HSE predicts that TaPdGeSi (Pmn2<sub>1</sub>) has an elastic Debye temperature θ<sub>D</sub> of 287.0 K.
GGA-PBEsol gives Mo3B4 (Immm) an elastic Debye temperature θ<sub>D</sub> of 753.9 K.
r²SCAN predicts that Sc4AsP2Te (Cmmm) has an elastic Debye temperature θ<sub>D</sub> of 446.7 K.
GGA-PBEsol predicts that GeNbSi₂C₃Sn (Cm) has an elastic Debye temperature θ<sub>D</sub> of 409.1 K.
GGA-PBEsol gives ZrAuCuAl (F-43m) an elastic Debye temperature θ<sub>D</sub> of 228.6 K.
GFN1-xTB (tight binding) gives In<sub>4</sub>NP<sub>2</sub>As (Pmm2) an elastic Debye temperature θ<sub>D</sub> of 198.2 K.
HSE gives ZrRh<sub>2</sub>Li (P4/mmm) an elastic Debye temperature θ<sub>D</sub> of 368.9 K.
GGA-PBEsol gives InAl3N2As2 (P3m1) an elastic Debye temperature θ<sub>D</sub> of 372.8 K.
GGA-PBEsol predicts that InAlO<sub>3</sub> (R-3) has an elastic Debye temperature θ<sub>D</sub> of 589.8 K.
GGA-PBEsol gives Na2Sb2STe2Se (P1) an elastic Debye temperature θ<sub>D</sub> of 169.4 K.
GGA-PBEsol gives Ca<sub>4</sub>PSbO (I4mm) an elastic Debye temperature θ<sub>D</sub> of 390.2 K.
MACE-MPA-0 (machine-learned potential) gives Zn<sub>4</sub>HfSn<sub>3</sub>O<sub>12</sub> (P-1) an elastic Debye temperature θ<sub>D</sub> of 495.6 K.
GGA-PBEsol predicts that SrAuSi (P-6m2) has an elastic Debye temperature θ<sub>D</sub> of 238.9 K.
GGA-PBEsol predicts that BaSrSnO<sub>4</sub> (Cmcm) has an elastic Debye temperature θ<sub>D</sub> of 401.4 K.
PET-MAD-S 1.6 (machine-learned potential) gives Fr<sub>2</sub>NbSeICl<sub>4</sub> (I4mm) an elastic Debye temperature θ<sub>D</sub> of 129.2 K.
GGA-PBEsol gives SnGe9 (I-4m2) an elastic Debye temperature θ<sub>D</sub> of 317.9 K.